Computed values

[vdW-DF-cx] cubic PdSe2, +1.5% equibiaxial strain in (001): calculated band gap = 0.0 eV; vs experiment: unstrained PdSe2 (distorted pyrite-type orthorhombic, Pbca): band gap 0.4 eV
[HSE] ordered Sn0.5Ge0.5Se, 2D slab, in-plane ε_xx = ε_yy = +1.2% (remark: doubtful: the k-points may have missed a band edge, or a crossing of bands): calculated smallest direct gap = 1.783 eV
[HSE] Se1 Te1 W1, 2D slab, in-plane ε_xx = ε_yy = +1%: calculated band gap = 1.8 eV
[GGA-PBEsol] Cu2 Ga1 In1 O4 (#164): calculated smallest direct gap = 0.981 eV
[PBE+D3(BJ)] Mo1 S2 Se6 W3 (#6): volume = 19 Å³/atom
[PBE+D3(BJ)] NbW2MoS8 (P3m1), at 4 GPa (remark: doubtful): density of states within about 0.4 eV of the Fermi level = 0.185 states/eV per atom
[PET-OMat-S (machine-learned potential)] CuAu-I-type GaSb0.5As0.5, -0.5% equibiaxial strain in (001) (remark: without LO-TO splitting): top optical phonon = 233 cm-1
[GGA-PBEsol] V1 W3 (#65), -1% equibiaxial strain in (001): density of states within about 0.2 eV of the Fermi level = 0.460 states/eV per atom, energy relative to the unstrained cell = 4.554 meV/atom, mean in-plane stress, positive in tension = -5.180 GPa
[GGA-PBEsol] Ge6 Si5 Sn1 (#115) (remark: doubtful: the gap is so narrow that the bands may be inverted): hole mass (harmonic mean over directions) = 0.117 m_e
[vdW-DF-C09] Ge1 Se1 Sn1 Te1 (#31), +3% equibiaxial strain in (010): hole mass (harmonic mean over directions) = 0.293 m_e
[SevenNet-0 (machine-learned potential)] Na3AuO (Pm-3m): volume = 20 Å³/atom
[LDA] 1T-TiSe2, +1.6% equibiaxial strain in (0001) (remark: without LO-TO splitting): top optical phonon = 295 cm-1